Relaxed structures from a DFT study of these cases:
- tetrakis(dimethylamido)hafnium adsorbed on a full inhibitor layer of aniline (bound by aniline + OH* → C6H6N* + H2O; 3.3 per nm²) on hydroxylated hexagonal La2O3(0001), with 10.0 OH per nm²
- the reaction [C6H5N]H* + Hf(NMe2)4 → [C6H5N]Hf(NMe2)3* + HNMe2 (Hf(NMe2)4 = tetrakis(dimethylamido)hafnium) at a full inhibitor layer of aniline (bound by aniline + OH* → C6H6N* + H2O; 3.3 per nm²) on hydroxylated hexagonal La2O3(0001), with 10.0 OH per nm²
- the reaction O-H* + Hf(NMe2)4 → O-Hf(NMe2)3* + HNMe2 (Hf(NMe2)4 = tetrakis(dimethylamido)hafnium) at a full inhibitor layer of aniline (bound by aniline + OH* → C6H6N* + H2O; 3.3 per nm²) on hydroxylated hexagonal La2O3(0001), with 10.0 OH per nm²
- tetrakis(dimethylamido)hafnium adsorbed on a full inhibitor layer of aniline (bound by aniline + OH* → C6H6N* + H2O; 3.3 per nm²), less one molecule per cell, on hydroxylated hexagonal La2O3(0001), with 10.0 OH per nm²
- the reaction O-H* + Hf(NMe2)4 → O-Hf(NMe2)3* + HNMe2 (Hf(NMe2)4 = tetrakis(dimethylamido)hafnium) at a full inhibitor layer of aniline (bound by aniline + OH* → C6H6N* + H2O; 3.3 per nm²), less one molecule per cell, on hydroxylated hexagonal La2O3(0001), with 10.0 OH per nm²
- the reaction [C6H5N]H* + Hf(NMe2)4 → [C6H5N]Hf(NMe2)3* + HNMe2 (Hf(NMe2)4 = tetrakis(dimethylamido)hafnium) at a full inhibitor layer of aniline (bound by aniline + OH* → C6H6N* + H2O; 3.3 per nm²), less one molecule per cell, on hydroxylated hexagonal La2O3(0001), with 10.0 OH per nm²

They can include metastable forms and reference structures, such as a clean host or a free molecule. Learned potentials proposed many of the starting structures, and made any amorphous part.

A slab (C30H49HfLa36N7O56), relaxed in r2SCAN+rVV10 with the first 45 atoms held:
179
Lattice="11.7859 0 0 -5.893 10.2069 0 0 0 35" pbc="T T F"
O 1.963 1.134 6
O 5.891 1.134 6
O 9.82 1.134 6
O -0.001 4.536 6
O 3.927 4.536 6
O 7.856 4.536 6
O -1.966 7.938 6
O 1.963 7.938 6
O 5.891 7.938 6
La -0.001 2.267 6.603
La 3.928 2.267 6.603
La 7.856 2.267 6.603
La -1.965 5.67 6.603
La 1.963 5.67 6.603
La 5.892 5.67 6.603
La -3.93 9.072 6.603
La -0.001 9.072 6.603
La 3.928 9.072 6.603
O 3.926 0 8.106
O 7.855 0 8.106
O 11.784 0 8.106
O 1.962 3.402 8.106
O 5.891 3.402 8.106
O 9.82 3.402 8.106
O -0.002 6.805 8.106
O 3.926 6.805 8.106
O 7.855 6.805 8.106
La 1.96 1.131 9.585
La 5.888 1.131 9.585
La 9.817 1.131 9.585
La -0.005 4.533 9.585
La 3.924 4.533 9.585
La 7.853 4.533 9.585
La -1.969 7.936 9.585
La 1.96 7.936 9.585
La 5.888 7.936 9.585
O -0.004 2.265 10.241
O 3.924 2.265 10.241
O 7.853 2.265 10.241
O -1.968 5.668 10.241
O 1.96 5.668 10.241
O 5.889 5.668 10.241
O -3.933 9.07 10.241
O -0.004 9.07 10.241
O 3.924 9.07 10.241
O 5.874 1.019 12.038
O 1.91 1.188 12.042
O 9.875 1.175 12.006
O 5.893 7.945 11.964
O 3.971 4.586 12.078
O 7.773 4.583 12.093
O 0.027 4.571 12.21
O -1.927 7.865 12.154
O 1.927 7.879 12.181
La 7.855 2.217 12.645
La 3.921 2.244 12.667
La -2.03 5.58 12.738
La 5.869 5.792 12.746
La -0.011 9.041 12.674
La -3.982 9.102 12.731
La 3.995 9.125 12.728
La -0.027 2.252 12.792
La 2.051 5.612 12.838
O 5.91 2.852 14.164
O 9.292 3.206 14.194
O -5.796 10.114 14.158
O -4.072 7.191 14.34
O 4.065 7.345 14.31
O 3.639 0.101 14.363
O 8.129 0.171 14.394
O 2.667 3.207 14.407
H 5.818 3.723 14.641
O -1.705 5.799 15.133
O -0.017 8.659 15.105
O 1.697 5.83 15.242
O 0.026 2.556 15.337
O 5.787 5.205 15.252
La 5.89 0.813 15.609
La 1.922 1.242 15.622
La 9.793 1.441 15.738
La 8.042 4.603 15.735
La -2.118 7.925 15.799
La 2.196 8.071 15.798
La 5.878 7.675 15.872
La 3.675 4.513 16.088
O 7.481 2.339 16.502
La -0.036 4.728 16.453
O 4.288 9.416 16.711
O 4.066 2.01 16.798
O -4.016 9.266 16.801
O 3.721 6.708 17.148
O -2.001 3.499 17.203
H 7.649 2.186 17.448
H 0.264 1.951 17.477
N 7.764 6.356 17.525
H 0.204 7.809 17.527
N -0.477 7.059 17.611
H 4.174 9.15 17.632
N 1.035 9.875 17.678
H 3.987 1.987 17.762
H -4.086 9.419 17.754
N 1.949 3.957 17.937
H 0.119 9.492 17.937
H 6.571 3.962 17.986
H -3.513 7.122 17.965
H 9.604 3.387 18.145
H 3.899 6.705 18.101
H 9.391 0.533 18.369
C 0.764 1.885 18.441
C 6.683 6.107 18.373
H 2.302 4.743 18.491
C 6.103 4.819 18.462
C 7.267 0.505 18.746
C 1.607 2.947 18.833
H -2.162 5.468 18.891
C -0.301 6.543 18.901
H 11.505 0.093 19.007
C 8.587 0.947 18.962
C 6.102 7.121 19.158
H 6.561 8.104 19.212
C 0.389 0.883 19.337
C 5.012 4.581 19.286
H 1.546 7.584 19.309
H 4.636 3.568 19.386
C -1.249 5.66 19.445
H 5.265 0.673 19.528
H -1.582 8.689 19.464
C 6.291 1.014 19.629
H -3.337 8.455 19.563
C 0.815 6.875 19.694
H -2.653 10.082 19.757
C 8.909 1.841 19.984
C 4.454 5.608 20.047
C 5.02 6.875 19.998
C -2.498 9.004 20.003
H 9.949 2.117 20.134
C 2.054 2.921 20.171
H 2.677 3.73 20.526
C 6.615 1.9 20.643
C 0.817 0.895 20.652
C -1.093 5.149 20.729
H 3.631 5.416 20.722
H 4.71 7.672 20.667
C 7.925 2.336 20.824
C 0.955 6.366 20.975
C 1.66 1.93 21.053
H -1.87 4.519 21.145
H 0.52 0.085 21.319
H 5.835 2.253 21.308
N -2.428 8.74 21.402
C 0.007 5.491 21.501
H -0.329 9.034 21.5
H 8.168 3.024 21.624
H 1.8 6.677 21.581
H 4.601 0.256 21.922
O 6.215 8.44 21.89
C -1.263 9.359 21.988
H 2.014 1.96 22.079
H 0.113 5.104 22.506
Hf -3.978 8.109 22.709
H 6.821 4.282 22.805
H 5.837 5.758 22.863
H -1.18 9.111 23.05
N 7.87 6.084 23.225
C 6.692 5.253 23.318
H -2.534 4.477 23.391
H -1.888 6.08 23.762
C -2.783 5.453 23.85
H 0.388 0.362 23.953
H 6.43 5.017 24.363
N -3.869 9.333 24.362
C 1.151 0.218 24.721
H 1.705 1.165 24.841
H -2.946 5.252 24.923
H -2.243 8.237 25.13
C -2.878 9.094 25.386
H -2.214 9.962 25.535
H 0.632 0.038 25.676
H -3.334 8.867 26.363

A slab (C24H32La36N4O56), relaxed in r2SCAN+rVV10 with the first 45 atoms held:
152
Lattice="11.7859 0 0 -5.893 10.2069 0 0 0 30" pbc="T T F"
O 1.963 1.134 6
O 5.891 1.134 6
O 9.82 1.134 6
O -0.001 4.536 6
O 3.927 4.536 6
O 7.856 4.536 6
O -1.966 7.938 6
O 1.963 7.938 6
O 5.891 7.938 6
La -0.001 2.267 6.603
La 3.928 2.267 6.603
La 7.856 2.267 6.603
La -1.965 5.67 6.603
La 1.963 5.67 6.603
La 5.892 5.67 6.603
La -3.93 9.072 6.603
La -0.001 9.072 6.603
La 3.928 9.072 6.603
O 3.926 0 8.106
O 7.855 0 8.106
O 11.784 0 8.106
O 1.962 3.402 8.106
O 5.891 3.402 8.106
O 9.82 3.402 8.106
O -0.002 6.805 8.106
O 3.926 6.805 8.106
O 7.855 6.805 8.106
La 1.96 1.131 9.585
La 5.888 1.131 9.585
La 9.817 1.131 9.585
La -0.005 4.533 9.585
La 3.924 4.533 9.585
La 7.853 4.533 9.585
La -1.969 7.936 9.585
La 1.96 7.936 9.585
La 5.888 7.936 9.585
O -0.004 2.265 10.241
O 3.924 2.265 10.241
O 7.853 2.265 10.241
O -1.968 5.668 10.241
O 1.96 5.668 10.241
O 5.889 5.668 10.241
O -3.933 9.07 10.241
O -0.004 9.07 10.241
O 3.924 9.07 10.241
O 5.895 7.889 11.928
O 5.886 1.079 12.039
O 1.889 1.151 12.016
O 9.868 1.157 12.029
O 3.974 4.553 12.081
O 7.82 4.582 12.09
O -1.906 7.915 12.126
O 1.898 7.936 12.103
O 0.004 4.546 12.343
La 3.877 2.227 12.681
La 7.888 2.25 12.713
La 2.063 5.69 12.727
La 5.88 5.741 12.708
La -3.992 9.082 12.712
La -0.004 9.112 12.693
La 3.973 9.077 12.714
La -0.01 2.191 12.82
La -2.035 5.656 12.76
O 4.052 7.056 14.143
O 5.859 9.728 14.077
O 5.826 2.926 14.157
O 2.387 3.243 14.33
O 9.43 3.322 14.307
O -3.955 7.222 14.343
O 3.617 0.228 14.387
O 8.074 0.374 14.446
H 5.957 3.723 14.728
O 1.674 5.925 15.073
O -0.006 8.807 15.107
O -1.564 5.977 15.165
O 5.979 5.296 15.333
O 0.027 2.077 15.374
La 5.822 7.826 15.597
La 0.062 4.405 15.744
La 3.727 4.743 15.694
La 5.893 0.927 15.774
La 2.161 1.326 15.898
La 9.66 1.408 15.914
La 8.209 4.817 15.857
La -2.117 8.147 15.852
La 1.974 8.023 16.052
O 7.495 2.581 16.587
O 4.162 9.312 16.646
O 4.26 2.595 16.67
O -4.302 9.253 16.696
O -1.748 3.64 17.207
O 3.724 6.572 17.226
O -1.652 10.097 17.307
H -0.495 6.362 17.428
H 4.193 2.503 17.631
H 7.441 2.586 17.555
N 1.714 3.902 17.605
H 4.125 9.008 17.56
N 0.313 6.924 17.692
H -4.22 9.157 17.653
N -3.192 6.49 17.751
N 1.445 9.942 17.802
H 2.063 4.818 17.897
H 0.383 1.666 18.047
H 5.941 6.468 17.977
H 0.484 9.652 18.012
H -2.242 6.32 18.082
H -1.906 3.532 18.151
H 3.591 6.592 18.182
H -1.88 10.149 18.242
C 1.972 3.01 18.609
H 9.84 0.274 18.708
C 7.704 0.671 18.742
C 1.26 1.788 18.683
C -3.916 6.928 18.842
C 6.461 6.933 18.812
C 0.609 6.617 19.005
C 9.06 0.938 19.064
H 5.696 1.311 19.224
H -0.868 5.063 19.243
H 2.154 8.112 19.2
C 6.752 1.506 19.392
C 1.59 0.802 19.611
C 2.988 3.206 19.579
H 3.511 4.16 19.598
C -0.07 5.612 19.735
C 1.659 7.277 19.688
H -4.882 10.09 19.654
H 4.628 7.378 19.84
C 9.428 1.997 19.892
C 5.712 7.395 19.888
C -3.303 7.393 20.027
H 10.482 2.146 20.113
H -2.218 7.389 20.09
C 7.13 2.576 20.186
C 8.477 2.854 20.431
C 2.627 1 20.512
C 3.299 2.225 20.504
H 6.364 3.213 20.617
C 0.279 5.285 21.034
C 1.997 6.943 20.995
C 6.334 7.845 21.048
H 8.766 3.693 21.051
C -4.059 7.82 21.107
H 2.883 0.234 21.232
H 4.078 2.413 21.234
H -0.266 4.498 21.546
H 2.795 7.491 21.487
C 1.321 5.942 21.683
H 5.749 8.197 21.889
H -3.553 8.146 22.009
H 1.592 5.685 22.699

A slab (C32H56HfLa36N8O56), relaxed in r2SCAN+rVV10 with the first 45 atoms held:
189
Lattice="11.7859 0 0 -5.893 10.2069 0 0 0 35" pbc="T T F"
O 1.963 1.134 6
O 5.891 1.134 6
O 9.82 1.134 6
O -0.001 4.536 6
O 3.927 4.536 6
O 7.856 4.536 6
O -1.966 7.938 6
O 1.963 7.938 6
O 5.891 7.938 6
La -0.001 2.267 6.603
La 3.928 2.267 6.603
La 7.856 2.267 6.603
La -1.965 5.67 6.603
La 1.963 5.67 6.603
La 5.892 5.67 6.603
La -3.93 9.072 6.603
La -0.001 9.072 6.603
La 3.928 9.072 6.603
O 3.926 0 8.106
O 7.855 0 8.106
O 11.784 0 8.106
O 1.962 3.402 8.106
O 5.891 3.402 8.106
O 9.82 3.402 8.106
O -0.002 6.805 8.106
O 3.926 6.805 8.106
O 7.855 6.805 8.106
La 1.96 1.131 9.585
La 5.888 1.131 9.585
La 9.817 1.131 9.585
La -0.005 4.533 9.585
La 3.924 4.533 9.585
La 7.853 4.533 9.585
La -1.969 7.936 9.585
La 1.96 7.936 9.585
La 5.888 7.936 9.585
O -0.004 2.265 10.241
O 3.924 2.265 10.241
O 7.853 2.265 10.241
O -1.968 5.668 10.241
O 1.96 5.668 10.241
O 5.889 5.668 10.241
O -3.933 9.07 10.241
O -0.004 9.07 10.241
O 3.924 9.07 10.241
O 5.875 1.033 11.998
O 1.903 1.178 12.039
O 9.89 1.204 12.03
O 5.892 7.945 11.96
O 3.953 4.579 12.098
O 7.752 4.559 12.067
O 0.028 4.542 12.228
O -1.891 7.861 12.187
O 1.933 7.898 12.169
La 3.921 2.226 12.678
La 7.841 2.209 12.697
La -2.054 5.565 12.718
La 5.866 5.777 12.731
La -3.961 9.089 12.684
La 0.014 9.085 12.693
La 3.989 9.143 12.709
La -0.011 2.243 12.818
La 2.039 5.627 12.838
O 5.847 2.677 14.249
O -5.663 10.008 14.161
O 3.664 0.084 14.329
O -4.032 7.109 14.333
O 4.046 7.349 14.261
O 8.129 0.236 14.364
O 2.546 3.2 14.366
O 9.086 3.25 14.38
H 5.851 3.586 14.663
O -1.584 5.818 15.002
O 5.781 5.113 15.158
O 0.062 8.666 15.155
O 1.735 5.827 15.297
O -0.105 2.489 15.411
La 1.863 1.208 15.564
La -2.086 7.989 15.609
La 5.877 7.794 15.745
La 5.938 0.808 15.82
La 8.022 4.766 15.845
La 2.274 8.108 15.821
La 9.545 1.503 15.984
La 3.667 4.505 16.026
La -0.065 4.688 16.352
O -3.923 9.228 16.735
O 4.001 2.036 16.776
O 7.281 2.598 16.756
O 4.537 9.56 16.773
O 3.96 6.729 17.071
O 1.757 10.067 17.21
O -2.043 3.672 17.331
H 0.353 1.705 17.516
N 7.199 6.505 17.64
H 4.141 9.429 17.645
H 3.82 2.041 17.725
H 7.424 2.469 17.708
H -4 9.415 17.68
H 5.93 4.161 17.796
N -1.555 6.83 17.755
H 0.634 8.264 17.763
N 1.888 3.847 17.937
H 4.12 6.684 18.021
H -4.077 7.328 17.952
H -2.347 6.309 18.131
H 9.602 3.443 18.265
H 1.763 10.051 18.265
C 0.936 1.66 18.433
C 0.701 7.38 18.391
H -1.744 9.763 18.445
H 2.197 4.653 18.493
C -0.486 6.642 18.58
C 5.78 4.815 18.652
C 6.447 6.056 18.707
C 1.662 2.812 18.821
H -5.732 9.937 18.938
H 5.553 0.55 19.004
H 10.069 0.894 19.224
C 1.796 7.208 19.232
H 2.634 7.892 19.156
C 4.627 0.053 19.311
C 0.747 0.576 19.287
H 4.56 3.378 19.648
C -0.51 5.718 19.645
H 3.916 0.787 19.699
C 9.443 1.62 19.736
C 5.023 4.356 19.718
H -1.432 5.185 19.832
N 7.613 -0.001 19.854
C 6.279 6.813 19.887
H -2.775 8.322 19.942
H -0.285 8.63 19.935
C 8.094 1.245 20.016
H 6.777 7.776 19.965
C 2.105 2.818 20.168
H -0.7 2.886 20.241
C 1.757 6.275 20.256
C 10.019 2.717 20.355
N -0.93 9.295 20.354
H 2.607 3.7 20.54
C 0.581 5.559 20.474
C 1.221 0.603 20.586
C 7.308 2.277 20.629
H 6.233 2.135 20.671
C -2.119 8.561 20.791
C 4.884 5.108 20.878
H 2.6 6.168 20.919
C 5.518 6.346 20.948
C 1.87 1.756 21.023
C 7.888 3.38 21.237
C 9.26 3.579 21.155
H 0.512 4.877 21.316
H -1.82 7.629 21.263
H 3.982 9.358 21.261
H -4.848 9.981 21.258
H -2.681 9.159 21.508
H -2.059 4.398 21.688
H 4.312 4.737 21.719
H 7.268 4.082 21.784
H 5.422 6.955 21.84
H 4.662 2.276 21.885
Hf 1.072 9.986 21.868
H 2.208 1.824 22.05
H 10.765 0.463 22.054
C 4.138 9.868 22.22
N 8.792 0.189 22.728
H 2.931 7.606 22.682
N 0.879 8.083 22.709
C 4.889 2.065 22.932
H 4.603 9.145 22.916
H -0.629 6.609 22.999
N 5.692 0.88 23.073
H 1.87 6.249 23.093
C 2.013 7.339 23.207
H -1.154 8.293 23.216
H 5.381 2.958 23.356
C -0.319 7.607 23.361
H 3.927 1.96 23.459
H 9.798 1.765 23.698
C 9.035 0.998 23.902
H 8.128 1.516 24.212
H 2.183 7.521 24.282
H -0.171 7.507 24.45
C 5.738 0.492 24.475
H 0.529 9.861 24.631
H 4.745 0.191 24.845
H 9.397 0.401 24.757
H 6.083 1.319 25.114

A slab (C30H49HfLa36N7O56), relaxed in r2SCAN+rVV10 with the first 45 atoms held:
179
Lattice="11.7859 0 0 -5.893 10.2069 0 0 0 35" pbc="T T F"
O 1.963 1.134 6
O 5.891 1.134 6
O 9.82 1.134 6
O -0.001 4.536 6
O 3.927 4.536 6
O 7.856 4.536 6
O -1.966 7.938 6
O 1.963 7.938 6
O 5.891 7.938 6
La -0.001 2.267 6.603
La 3.928 2.267 6.603
La 7.856 2.267 6.603
La -1.965 5.67 6.603
La 1.963 5.67 6.603
La 5.892 5.67 6.603
La -3.93 9.072 6.603
La -0.001 9.072 6.603
La 3.928 9.072 6.603
O 3.926 0 8.106
O 7.855 0 8.106
O 11.784 0 8.106
O 1.962 3.402 8.106
O 5.891 3.402 8.106
O 9.82 3.402 8.106
O -0.002 6.805 8.106
O 3.926 6.805 8.106
O 7.855 6.805 8.106
La 1.96 1.131 9.585
La 5.888 1.131 9.585
La 9.817 1.131 9.585
La -0.005 4.533 9.585
La 3.924 4.533 9.585
La 7.853 4.533 9.585
La -1.969 7.936 9.585
La 1.96 7.936 9.585
La 5.888 7.936 9.585
O -0.004 2.265 10.241
O 3.924 2.265 10.241
O 7.853 2.265 10.241
O -1.968 5.668 10.241
O 1.96 5.668 10.241
O 5.889 5.668 10.241
O -3.933 9.07 10.241
O -0.004 9.07 10.241
O 3.924 9.07 10.241
O 5.871 1.03 11.999
O 1.902 1.171 12.034
O 9.895 1.199 12.028
O 5.893 7.944 11.964
O 3.953 4.584 12.095
O 7.757 4.563 12.062
O 0.017 4.55 12.225
O -1.883 7.859 12.178
O 1.929 7.9 12.165
La 3.912 2.227 12.672
La 7.844 2.208 12.683
La -2.06 5.575 12.735
La 5.87 5.776 12.72
La -3.947 9.082 12.696
La 0.012 9.085 12.703
La 3.986 9.141 12.71
La -0.003 2.25 12.808
La 2.03 5.627 12.822
O 5.849 2.718 14.218
O -5.659 9.994 14.17
O 3.669 0.088 14.329
O 8.118 0.227 14.331
O 2.498 3.225 14.317
O -4.014 7.123 14.336
O 4.027 7.342 14.274
O 9.092 3.253 14.362
H 5.839 3.625 14.639
O -1.617 5.803 15.042
O 5.776 5.129 15.148
O 0.057 8.679 15.195
O 1.706 5.852 15.299
O -0.109 2.476 15.395
La 1.856 1.203 15.564
La 5.894 7.791 15.733
La -2.062 7.96 15.702
La 5.931 0.845 15.785
La 8.002 4.716 15.849
La 2.27 8.103 15.832
La 9.557 1.497 15.952
La 3.645 4.536 15.964
La -0.062 4.664 16.356
O 3.993 2.105 16.667
O 7.303 2.563 16.772
O -3.902 9.235 16.753
O 4.556 9.562 16.753
O 3.952 6.732 17.082
O 1.809 10.102 17.183
O -2.017 3.616 17.336
H 0.258 1.691 17.537
H 3.799 2.132 17.613
H 5.87 4.197 17.627
N 7.218 6.513 17.615
H 4.188 9.428 17.636
H 7.505 2.374 17.734
H -4.023 9.42 17.694
N -1.377 6.704 17.8
N 1.902 3.768 17.906
H 0.638 8.391 17.904
H 7.89 0.336 18.042
H 4.081 6.668 18.036
H -4.023 7.292 17.977
H -1.064 9.737 18.1
H -2.117 6.103 18.166
H 9.496 3.47 18.255
C 0.877 1.617 18.429
H 2.266 4.549 18.462
C 5.794 4.772 18.547
C 0.786 7.5 18.505
H 5.417 1.166 18.567
C -0.285 6.591 18.624
C 6.499 5.991 18.671
C 1.685 2.725 18.783
C 4.858 0.292 18.926
H 5.954 9.916 18.948
H 3.809 0.597 19.078
C 0.711 0.519 19.27
C 1.895 7.423 19.334
H 2.665 8.185 19.262
N 8.161 1.652 19.412
H 4.714 3.207 19.522
C 5.166 4.186 19.635
C -0.161 5.58 19.599
H -0.965 4.867 19.726
H 7.65 4.238 19.902
C 6.453 6.618 19.935
H -1.516 8.188 19.992
C 2.231 2.678 20.09
H 6.99 7.555 20.068
N -0.421 9.994 20.109
C 8.898 2.521 20.217
C 1.993 6.427 20.301
H 2.8 3.528 20.44
C 8.503 3.866 20.447
C 0.934 5.536 20.443
C 1.308 0.48 20.519
H 4.146 9.264 20.649
C -1.194 8.934 20.727
H 10.413 1.099 20.779
Hf 7.164 0.678 20.881
C 2.039 1.596 20.928
C 5.164 4.803 20.88
C 10.031 2.093 20.957
C 5.809 6.029 21.013
H 2.852 6.373 20.954
H 0.958 4.779 21.217
H -2.102 9.322 21.214
H -4.732 9.844 21.182
C -2.677 4.661 21.407
H -0.597 8.412 21.479
H -3.048 5.669 21.565
C 3.773 9.017 21.647
H 4.703 4.324 21.734
H 3.862 7.928 21.768
N 2.415 9.46 21.826
H 2.473 1.62 21.921
C -1.148 2.897 21.914
H 5.836 6.522 21.979
C -1.615 4.181 22.169
H 4.522 0.857 22.385
H 4.462 9.474 22.379
N 6.407 1.776 22.454
H -0.306 2.502 22.473
H -1.154 4.802 22.927
C 5.088 1.561 22.997
H 8.209 2.712 22.998
H 1.799 7.815 23.013
H 4.502 2.497 23.054
C 1.867 8.915 23.054
H 0.862 9.303 23.244
C 7.166 2.66 23.307
H 6.768 3.689 23.296
H 2.483 9.175 23.93
H 5.128 1.163 24.025
H 7.143 2.314 24.353

A slab (C26H51HfLa36N7O57), relaxed in r2SCAN+rVV10 with the first 45 atoms held:
178
Lattice="11.7859 0 0 -5.893 10.2069 0 0 0 32.5" pbc="T T F"
O 1.963 1.134 6
O 5.891 1.134 6
O 9.82 1.134 6
O -0.001 4.536 6
O 3.927 4.536 6
O 7.856 4.536 6
O -1.966 7.938 6
O 1.963 7.938 6
O 5.891 7.938 6
La -0.001 2.267 6.603
La 3.928 2.267 6.603
La 7.856 2.267 6.603
La -1.965 5.67 6.603
La 1.963 5.67 6.603
La 5.892 5.67 6.603
La -3.93 9.072 6.603
La -0.001 9.072 6.603
La 3.928 9.072 6.603
O 3.926 0 8.106
O 7.855 0 8.106
O 11.784 0 8.106
O 1.962 3.402 8.106
O 5.891 3.402 8.106
O 9.82 3.402 8.106
O -0.002 6.805 8.106
O 3.926 6.805 8.106
O 7.855 6.805 8.106
La 1.96 1.131 9.585
La 5.888 1.131 9.585
La 9.817 1.131 9.585
La -0.005 4.533 9.585
La 3.924 4.533 9.585
La 7.853 4.533 9.585
La -1.969 7.936 9.585
La 1.96 7.936 9.585
La 5.888 7.936 9.585
O -0.004 2.265 10.241
O 3.924 2.265 10.241
O 7.853 2.265 10.241
O -1.968 5.668 10.241
O 1.96 5.668 10.241
O 5.889 5.668 10.241
O -3.933 9.07 10.241
O -0.004 9.07 10.241
O 3.924 9.07 10.241
O 1.88 1.149 12.026
O 5.875 1.07 12.026
O 5.891 7.913 11.956
O 9.891 1.17 12.052
O 3.965 4.567 12.103
O 7.79 4.56 12.079
O -1.896 7.885 12.11
O 1.93 7.939 12.122
O 0 4.546 12.264
La 3.874 2.222 12.676
La 7.866 2.221 12.706
La -2.057 5.634 12.747
La 2.041 5.673 12.733
La 5.887 5.752 12.717
La -3.948 9.058 12.717
La -0.008 9.101 12.673
La 3.991 9.103 12.727
La 0.006 2.24 12.827
O 5.807 2.867 14.19
O 4.038 7.183 14.204
O 6.064 9.817 14.19
O 3.641 0.182 14.343
O 2.393 3.175 14.327
O -3.993 7.093 14.296
O 8.098 0.304 14.44
O 9.248 3.265 14.351
H 5.906 3.696 14.723
O 0.024 8.789 15.049
O -1.59 5.866 15.09
O 1.724 5.865 15.094
O 5.892 5.237 15.336
O -0.048 2.24 15.43
La 5.858 7.784 15.625
La 1.96 1.145 15.703
La 5.826 0.876 15.76
La 3.68 4.627 15.771
La 8.138 4.757 15.826
La 9.606 1.446 15.941
La -1.971 7.998 15.948
La 2.06 8.034 15.909
La 0.045 4.576 16.07
O 4.259 9.357 16.596
O 4.02 2.374 16.655
O 7.381 2.54 16.672
O -4.16 9.113 16.762
O 3.814 6.633 17.183
O 0.051 6.912 17.219
O -1.842 3.608 17.302
O -1.377 9.867 17.428
H 4.037 9.06 17.485
H 4.004 2.29 17.619
H 7.361 2.507 17.641
H -4.12 9.022 17.721
N -3.104 6.335 17.79
N 1.593 9.761 17.8
N 1.854 4.221 17.889
H 0.598 9.55 17.938
H 0.375 2.044 18.044
H 6.053 6.365 18.039
H -2.133 6.166 18.059
H 3.889 6.707 18.138
H 9.665 3.587 18.224
H 2.337 5.049 18.238
H 0.132 7.08 18.163
H -1.883 10.131 18.204
C 1.28 2 18.65
H 9.986 0.197 18.687
C 2.095 3.162 18.714
C 7.827 0.482 18.751
C -3.792 6.776 18.89
C 6.58 6.81 18.881
C 9.171 0.796 19.077
H 5.798 1.024 19.253
H 0.877 0.02 19.382
C 1.546 0.877 19.426
C 6.844 1.252 19.438
H 2.426 7.616 19.496
C 3.172 3.12 19.638
H 3.803 4.001 19.746
H 4.766 7.288 19.939
C 9.496 1.821 19.96
H 1.235 6.404 20.023
C 5.854 7.29 19.964
H 0.845 8.145 20.038
C -3.161 7.217 20.078
H -2.075 7.185 20.135
H 10.544 2.004 20.174
C 1.637 7.402 20.238
C 2.636 0.847 20.291
C 7.181 2.287 20.294
C 3.431 1.989 20.396
C 8.516 2.602 20.558
H -0.612 4.405 20.608
H 6.392 2.866 20.764
H -3.055 10.176 20.889
H 4.267 1.992 21.086
H 1.049 4.068 21.124
C 6.498 7.741 21.113
H 8.776 3.41 21.229
C -3.897 7.676 21.158
H 3.596 8.968 21.227
C 0.017 4.164 21.483
N 2.128 7.482 21.592
H 2.018 9.602 21.687
H -0.289 3.168 21.843
C 2.723 8.776 21.869
H 5.929 8.112 21.956
H 4.788 4.035 22.118
H -3.374 7.992 22.056
H -2.16 5.515 22.306
H 4.731 5.79 22.331
N -0.085 5.163 22.526
C 4.529 4.838 22.826
H 3.051 8.832 22.911
Hf 1.645 6.113 23.03
C -1.419 5.244 23.074
H 3.011 2.642 23.192
N 3.15 4.759 23.245
H -1.738 4.283 23.507
H 5.221 4.745 23.677
H 0.041 8.29 23.688
C 2.843 3.489 23.875
H -1.466 5.996 23.865
H 1.792 3.453 24.183
C 0.454 8.201 24.702
H 3.458 3.32 24.771
N 1.398 7.103 24.778
H 0.925 9.166 24.942
H -0.394 8.065 25.389
H 2.691 6.134 26.101
C 1.984 6.965 26.089
H 2.526 7.875 26.389
H 1.22 6.776 26.858
